{"formula": "Pt₃SeS₅", "case": "2D sheet", "xc": "DFT-PBEsol", "remark": "doubtful", "conduction band minimum below the vacuum level [eV]": 4.7}
{"formula": "HfZrS4", "case": "sheet, +2.4% uniaxial strain along a shortest lattice vector", "xc": "DFT-PBEsol", "conduction band minimum below the vacuum level [eV]": 5.3}
{"formula": "Ge2Sc2S5", "case": "sheet", "xc": "DFT-PBEsol", "conduction band minimum below the vacuum level [eV]": 5.1}
{"formula": "SnS (tin monosulfide)", "case": "2D sheet", "xc": "DFT-PBEsol", "conduction band minimum below the vacuum level [eV]": 3.2}
{"formula": "GeTe", "case": "sheet, +3% biaxial strain in its plane", "xc": "RPBE", "conduction band minimum below the vacuum level [eV]": 3.5}
{"formula": "GaGe₂SbS₅", "case": "2D sheet, lattice parameters set to ScGe₂SbS₅ values", "xc": "DFT-HSE06", "remark": "doubtful", "conduction band minimum below the vacuum level [eV]": 4.4}
{"formula": "MoWSe₄", "case": "2D sheet, under an in-plane biaxial strain of -1.2%", "xc": "DFT-PBEsol", "conduction band minimum below the vacuum level [eV]": 3.7}
{"formula": "CuLiBr₂", "case": "2D sheet, uniaxial ΔL/L_0 = -0.5% along the in-plane direction orthogonal to a shortest lattice vector", "xc": "DFT (LDA)", "remark": "doubtful: the reference from which the result counts may be unsound", "conduction band minimum below the vacuum level [eV]": 3.2}
{"formula": "PbS (lead sulfide)", "case": "2D sheet", "xc": "vdW-DF2", "conduction band minimum below the vacuum level [eV]": 3.0}
{"formula": "PbSnSSe", "case": "2D sheet", "xc": "DFT-PBE", "remark": "doubtful", "conduction band minimum below the vacuum level [eV]": 2.8}
{"formula": "Hf₃SSe₃Te₂", "case": "2D sheet", "xc": "DFT-HSE06", "remark": "doubtful: this k-mesh is coarse for a metal", "conduction band minimum below the vacuum level [eV]": 4.6}
{"formula": "ZrSe2", "case": "sheet", "xc": "HSE06@PBE", "conduction band minimum below the vacuum level [eV]": 4.7}
{"formula": "MoTe₄Br", "case": "2D sheet, uniaxial ΔL/L_0 = +2% along the in-plane direction orthogonal to a shortest lattice vector", "xc": "DFT-r2SCAN", "conduction band minimum below the vacuum level [eV]": 4.0}
{"formula": "GeSe", "case": "sheet, +1% uniaxial strain in its plane, at right angles to a shortest lattice vector", "xc": "DFT-PBE", "conduction band minimum below the vacuum level [eV]": 3.4}
{"formula": "In₅SbSe₉", "case": "2D sheet", "xc": "HSE06@PBE", "remark": "doubtful", "conduction band minimum below the vacuum level [eV]": 4.9}
{"formula": "GeSc₂Se₄", "case": "2D sheet, under an in-plane biaxial strain of -0.75%", "xc": "r2SCAN+rVV10", "remark": "doubtful", "conduction band minimum below the vacuum level [eV]": 5.0}
{"formula": "InSbSe₃", "case": "2D sheet, lattice parameters set to BiSbSe₃ values", "xc": "rev-vdW-DF2", "remark": "doubtful", "conduction band minimum below the vacuum level [eV]": 5.0}
{"formula": "Zr₃SSe₅", "case": "2D sheet", "xc": "DFT-HSE06", "conduction band minimum below the vacuum level [eV]": 4.9}
{"formula": "PtSnSe₄", "case": "2D sheet, under an in-plane biaxial strain of +2%", "xc": "DFT-r2SCAN", "conduction band minimum below the vacuum level [eV]": 4.8}
{"formula": "W₂S₃Se", "case": "2D sheet, +1% uniaxial strain along the shortest lattice vector", "xc": "vdW-DF-cx", "remark": "doubtful", "conduction band minimum below the vacuum level [eV]": 3.6}
{"formula": "Pb₂Sc₂S₅", "case": "2D sheet", "xc": "DFT-HSE06", "conduction band minimum below the vacuum level [eV]": 5.4}
{"formula": "HfSSe", "case": "2D sheet, under an in-plane biaxial strain of -1%", "xc": "r2SCAN+rVV10", "conduction band minimum below the vacuum level [eV]": 5.0}
{"formula": "MoWS₂Se₂", "case": "2D sheet", "xc": "DFT-r2SCAN", "conduction band minimum below the vacuum level [eV]": 4.1}
{"formula": "Sn₄S₅Se₃", "case": "2D sheet, uniaxial strain of +1% in the sheet plane, transverse to the shortest primitive vector, no Poisson relaxation", "xc": "HSEsol", "remark": "doubtful", "conduction band minimum below the vacuum level [eV]": 5.0}